First-principles data

Zn₂SnO₄ in P4₁22, No. 91, Pb at the Zn position, Wyckoff position 4c, coordinated by 4 O at an average distance of 1.99 Å
functional: HSE
zero phonon line (electron capture at charge +2): 1.74 eV
relaxation energy (electron capture at charge +2): 0.91 eV
mean phonon energy (electron capture at charge +2): 71 meV
lower bound on the Huang Rhys factor (electron capture at charge +2): 12.9
classical barrier to nonradiative capture (electron capture at charge +2): 0.19 eV
emission peak if radiative (electron capture at charge +2): 0.82 eV

rhombohedral YOF in R-3m, Ta on Y's site
functional: HSE
zero phonon line (hole capture at charge +1): 4.60 eV
relaxation energy (hole capture at charge +1): 1.35 eV
mean phonon energy (hole capture at charge +1): 70 meV
lower bound on the Huang Rhys factor (hole capture at charge +1): 19.2
classical barrier to nonradiative capture (hole capture at charge +1): 1.96 eV
emission peak if radiative (hole capture at charge +1): 3.25 eV

rutile MgF₂ in P4₂/mnm, No. 136, Li at the Mg position
functional: r2SCAN with HSE06 band edges + a polaron self-interaction correction
remark: this method missed its lab check on levels
zero phonon line (electron capture at charge 0): 6.58 eV
relaxation energy (electron capture at charge 0): 2.09 eV
mean phonon energy (electron capture at charge 0): 52 meV
lower bound on the Huang Rhys factor (electron capture at charge 0): 40.2
classical barrier to nonradiative capture (electron capture at charge 0): 2.42 eV
emission width at 300 K (electron capture at charge 0): 0.89 eV

HfZrO₄ in Cmmm, No. 65, Ta at the Hf position
functional: HSE
remark: this method missed its lab check on levels
zero phonon line (hole capture at charge 0): 4.52 eV
relaxation energy (hole capture at charge 0): 1.09 eV
mean phonon energy (hole capture at charge 0): 80 meV
lower bound on the Huang Rhys factor (hole capture at charge 0): 13.7
classical barrier to nonradiative capture (hole capture at charge 0): 2.70 eV
emission peak if radiative (hole capture at charge 0): 3.43 eV

bixbyite In₂O₃, Mo at the In position, Wyckoff position 24d, coordinated by 6 O at an average distance of 2.19 Å
functional: DD-RSH-CAM
remark: a lower state may be missing
zero phonon line (hole capture at charge +2): 2.19 eV
relaxation energy (hole capture at charge +2): 1.03 eV
mean phonon energy (hole capture at charge +2): 75 meV
lower bound on the Huang Rhys factor (hole capture at charge +2): 13.6
classical barrier to nonradiative capture (hole capture at charge +2): 0.33 eV
emission peak if radiative (hole capture at charge +2): 1.17 eV

Pb₂ZrTiO₆ in R3m, No. 160, Sb at the Pb position, Wyckoff 3a site, 9-fold coordinated by O, mean neighbour distance 2.77 Å
functional: HSE
remark: this method missed its lab check on levels
zero phonon line (hole capture at charge 0): 3.30 eV
relaxation energy (hole capture at charge 0): 1.19 eV
mean phonon energy (hole capture at charge 0): 73 meV
classical barrier to nonradiative capture (hole capture at charge 0): 0.94 eV
emission peak if radiative (hole capture at charge 0): 2.12 eV
emission width at 300 K (hole capture at charge 0): 0.73 eV

rutile SnO₂ in P4₂/mnm, No. 136, Au at the Sn position
functional: HSE
remark: a lower state may be missing
zero phonon line (hole capture at charge 0): 1.87 eV
relaxation energy (hole capture at charge 0): 1.12 eV
mean phonon energy (hole capture at charge 0): 61 meV
lower bound on the Huang Rhys factor (hole capture at charge 0): 18.3
classical barrier to nonradiative capture (hole capture at charge 0): 0.13 eV
emission peak if radiative (hole capture at charge 0): 0.75 eV

cubic BP, Fe at the B position
functional: r2SCAN with HSE06 band edges
remark: this method missed its lab check on levels
zero phonon line (electron capture at charge +1): 1.12 eV

tetragonal perovskite BaTiO₃, Cr at an interstitial site
functional: DD-RSH-CAM
remark: the perfect host is probably unstable at 0 K; a lower state may be missing; this method missed its lab check on levels
zero phonon line (electron capture at charge +3): 2.62 eV
relaxation energy (electron capture at charge +3): 1.19 eV
mean phonon energy (electron capture at charge +3): 83 meV
lower bound on the Huang Rhys factor (electron capture at charge +3): 14.3
classical barrier to nonradiative capture (electron capture at charge +3): 0.43 eV
emission peak if radiative (electron capture at charge +3): 1.44 eV

GaAl7N8 in Cm, interstitial Cr, an ordered alloy
functional: HSE
remark: a lower state may be missing; this method missed its lab check on levels
zero phonon line (hole capture at charge +1): 2.84 eV
relaxation energy (hole capture at charge +1): 0.66 eV
mean phonon energy (hole capture at charge +1): 90 meV
lower bound on the Huang Rhys factor (hole capture at charge +1): 7.3
classical barrier to nonradiative capture (hole capture at charge +1): 1.81 eV
emission peak if radiative (hole capture at charge +1): 2.18 eV

YAl₃N₄ in Cm, No. 8, C at an interstitial site, alloy with an ordered atomic arrangement
functional: HSE
remark: a lower state may be missing; this method missed its lab check on levels
zero phonon line (electron capture at charge +2): 1.88 eV
relaxation energy (electron capture at charge +2): 1.53 eV

HfO₂ in P4₂/nmc, No. 137, Sc at the Hf position
functional: r2SCAN with HSE06 band edges
remark: this method missed its lab check on levels
zero phonon line (electron capture at charge 0): 5.51 eV
relaxation energy (electron capture at charge 0): 1.78 eV
mean phonon energy (electron capture at charge 0): 47 meV
lower bound on the Huang Rhys factor (electron capture at charge 0): 38.1
classical barrier to nonradiative capture (electron capture at charge 0): 1.95 eV
emission width at 300 K (electron capture at charge 0): 0.80 eV

As₂Se₃ in C2/m, No. 12, B at an interstitial site
functional: r2SCAN+rVV10 with HSE06 band edges
remark: a lower state may be missing; this method missed its lab check on levels
zero phonon line (hole capture at charge +2): 0.57 eV
relaxation energy (hole capture at charge +2): 0.45 eV
mean phonon energy (hole capture at charge +2): 11 meV
lower bound on the Huang Rhys factor (hole capture at charge +2): 40.7
classical barrier to nonradiative capture (hole capture at charge +2): 0.01 eV

4H-SiC, Cr at an interstitial site
functional: DD-RSH-CAM
remark: a lower state may be missing; this method missed its lab check on levels
zero phonon line (electron capture at charge +2): 1.84 eV
relaxation energy (electron capture at charge +2): 0.37 eV
mean phonon energy (electron capture at charge +2): 96 meV
lower bound on the Huang Rhys factor (electron capture at charge +2): 3.9
classical barrier to nonradiative capture (electron capture at charge +2): 1.45 eV
emission peak if radiative (electron capture at charge +2): 1.47 eV

bromellite (BeO), Mo at an interstitial site
functional: HSE
remark: a lower state may be missing; this method missed its lab check on levels
zero phonon line (electron capture at charge +2): 4.97 eV
relaxation energy (electron capture at charge +2): 1.21 eV
mean phonon energy (electron capture at charge +2): 104 meV
lower bound on the Huang Rhys factor (electron capture at charge +2): 11.6
classical barrier to nonradiative capture (electron capture at charge +2): 2.93 eV
emission peak if radiative (electron capture at charge +2): 3.76 eV

ferroelectric LiTaO3 in R3c, Hf on Li's site
functional: DD-RSH-CAM
zero phonon line (hole capture at charge +2): 5.98 eV
relaxation energy (hole capture at charge +2): 1.16 eV
mean phonon energy (hole capture at charge +2): 80 meV
lower bound on the Huang Rhys factor (hole capture at charge +2): 14.5
classical barrier to nonradiative capture (hole capture at charge +2): 5.01 eV
emission peak if radiative (hole capture at charge +2): 4.82 eV

Ta3N5 in Cmcm, interstitial Mo
functional: r2SCAN with HSE06 band edges
remark: a lower state may be missing
zero phonon line (hole capture at charge +2): 1.40 eV
relaxation energy (hole capture at charge +2): 0.36 eV
mean phonon energy (hole capture at charge +2): 55 meV
lower bound on the Huang Rhys factor (hole capture at charge +2): 6.5
classical barrier to nonradiative capture (hole capture at charge +2): 0.77 eV
emission width at 300 K (hole capture at charge +2): 0.37 eV

1T-HfS2 in P-3m1, Ru on Hf's site
functional: DD-RSH-CAM
zero phonon line (electron capture at charge 0): 1.30 eV
relaxation energy (electron capture at charge 0): 0.33 eV
mean phonon energy (electron capture at charge 0): 33 meV
lower bound on the Huang Rhys factor (electron capture at charge 0): 10.1
classical barrier to nonradiative capture (electron capture at charge 0): 0.71 eV
emission peak if radiative (electron capture at charge 0): 0.97 eV

cubic CaF₂, B at the Ca position
functional: r2SCAN with HSE06 band edges
remark: this method missed its lab check on levels
zero phonon line (hole capture at charge -2): 8.31 eV
relaxation energy (hole capture at charge -2): 1.73 eV
mean phonon energy (hole capture at charge -2): 80 meV
lower bound on the Huang Rhys factor (hole capture at charge -2): 21.6
classical barrier to nonradiative capture (hole capture at charge -2): 6.24 eV
emission width at 300 K (hole capture at charge -2): 0.92 eV

2H-MoSe2 in P63/mmc, Sn on Se's site
functional: DD-RSH-CAM
zero phonon line (electron capture at charge 0): 0.76 eV
relaxation energy (electron capture at charge 0): 0.12 eV
mean phonon energy (electron capture at charge 0): 22 meV
lower bound on the Huang Rhys factor (electron capture at charge 0): 5.6
classical barrier to nonradiative capture (electron capture at charge 0): 0.81 eV
emission peak if radiative (electron capture at charge 0): 0.63 eV

sinoite (Si₂ON₂), In at the Si position
functional: r2SCAN with HSE06 band edges + a polaron self-interaction correction
remark: this method missed its lab check on levels
zero phonon line (electron capture at charge 0): 5.16 eV
relaxation energy (electron capture at charge 0): 1.01 eV
mean phonon energy (electron capture at charge 0): 88 meV
lower bound on the Huang Rhys factor (electron capture at charge 0): 11.5
classical barrier to nonradiative capture (electron capture at charge 0): 4.29 eV
emission width at 300 K (electron capture at charge 0): 0.72 eV

MgAl₂O₄ spinel, La at the Al position
functional: r2SCAN with HSE06 band edges + a polaron self-interaction correction
zero phonon line (electron capture at charge +1): 6.01 eV
relaxation energy (electron capture at charge +1): 0.84 eV
mean phonon energy (electron capture at charge +1): 75 meV
lower bound on the Huang Rhys factor (electron capture at charge +1): 11.2
classical barrier to nonradiative capture (electron capture at charge +1): 7.91 eV
emission width at 300 K (electron capture at charge +1): 0.63 eV

cubic Y2O3 in Ia-3, interstitial B
functional: DD-RSH-CAM
remark: a lower state may be missing; a charge may not be stable; this method missed its lab check on levels
zero phonon line (hole capture at charge +2): 5.07 eV
relaxation energy (hole capture at charge +2): 1.08 eV
mean phonon energy (hole capture at charge +2): 56 meV
lower bound on the Huang Rhys factor (hole capture at charge +2): 19.3
classical barrier to nonradiative capture (hole capture at charge +2): 3.71 eV
emission peak if radiative (hole capture at charge +2): 4.00 eV

alpha-Al₂O₃, Ta at the Al position
functional: r2SCAN with HSE06 band edges
zero phonon line (hole capture at charge +1): 4.52 eV
relaxation energy (hole capture at charge +1): 1.10 eV
mean phonon energy (hole capture at charge +1): 92 meV
lower bound on the Huang Rhys factor (hole capture at charge +1): 11.9
classical barrier to nonradiative capture (hole capture at charge +1): 2.67 eV
emission width at 300 K (hole capture at charge +1): 0.77 eV

ZrO₂ in P4₂/nmc, No. 137, Ar at an interstitial site
functional: HSE
remark: a lower state may be missing; the carriers may be the host's own; this method missed its lab check on levels
zero phonon line (hole capture at charge -1): 5.38 eV
relaxation energy (hole capture at charge -1): 0.45 eV
mean phonon energy (hole capture at charge -1): 75 meV
lower bound on the Huang Rhys factor (hole capture at charge -1): 6.0
classical barrier to nonradiative capture (hole capture at charge -1): 13.51 eV
emission peak if radiative (hole capture at charge -1): 4.93 eV

zinc blende ZnTe, As at the Zn position
functional: DD-RSH-CAM
zero phonon line (hole capture at charge 0): 1.42 eV
relaxation energy (hole capture at charge 0): 0.72 eV
mean phonon energy (hole capture at charge 0): 10 meV
lower bound on the Huang Rhys factor (hole capture at charge 0): 73.4
classical barrier to nonradiative capture (hole capture at charge 0): 0.17 eV
emission peak if radiative (hole capture at charge 0): 0.70 eV

zinc-blende AlP in F-43m, Ti on Al's site
functional: r2SCAN with HSE06 band edges
remark: this method missed its lab check on levels
zero phonon line (hole capture at charge 0): 1.32 eV
relaxation energy (hole capture at charge 0): 0.17 eV
mean phonon energy (hole capture at charge 0): 47 meV
lower bound on the Huang Rhys factor (hole capture at charge 0): 3.7
classical barrier to nonradiative capture (hole capture at charge 0): 1.91 eV
emission width at 300 K (hole capture at charge 0): 0.25 eV

2H-MoS2 in P63/mmc, Sn on Mo's site
functional: DD-RSH-CAM
zero phonon line (hole capture at charge -2): 0.95 eV
relaxation energy (hole capture at charge -2): 0.05 eV
emission peak if radiative (hole capture at charge -2): 0.90 eV
emission width at 300 K (hole capture at charge -2): 0.12 eV

GeSi₃ in P-4m2, No. 115, Li at the Ge position, alloy with an ordered atomic arrangement
functional: DD-RSH-CAM
remark: this method missed its lab check on levels
zero phonon line (hole capture at charge -1): 0.47 eV

ScAl₇N₈ in Cm, No. 8, O at the N position, ordered alloy, substitution at a 2a site surrounded by 3 aluminum and 1 scandium atoms, on average 1.92 Å away
functional: DD-RSH-CAM
remark: a lower state may be missing; a charge may not be stable; this method missed its lab check on levels
zero phonon line (hole capture at charge 0): 5.35 eV
relaxation energy (hole capture at charge 0): 1.25 eV
mean phonon energy (hole capture at charge 0): 72 meV
lower bound on the Huang Rhys factor (hole capture at charge 0): 17.4
classical barrier to nonradiative capture (hole capture at charge 0): 3.34 eV
emission peak if radiative (hole capture at charge 0): 4.09 eV

zinc-blende GaAs in F-43m, Fe on Ga's site
functional: DD-RSH-CAM
remark: this method missed its lab check on levels
zero phonon line (electron capture at charge 0): 1.16 eV

InAl₇N₈ in Cm, No. 8, Zr at the Al position, alloy with ordered site occupancy, 4b crystallographic site with 4 adjacent nitrogen atoms, 1.90 Å away on average
functional: HSE
remark: this method missed its lab check on levels
zero phonon line (hole capture at charge 0): 4.23 eV
relaxation energy (hole capture at charge 0): 0.86 eV
mean phonon energy (hole capture at charge 0): 72 meV
lower bound on the Huang Rhys factor (hole capture at charge 0): 12.0
classical barrier to nonradiative capture (hole capture at charge 0): 3.31 eV
emission peak if radiative (hole capture at charge 0): 3.37 eV